Calculated properties

Q: What does RPBE give for diffusion of carbon in bulk ruthenium (remark: the same calculation in r2SCAN missed its lab check)?
A: The relative energy of substitutional C, referenced to the most stable C state there is 1.84 eV and the energy of the C interstitial relative to the lowest-energy C configuration there is 0.00 eV.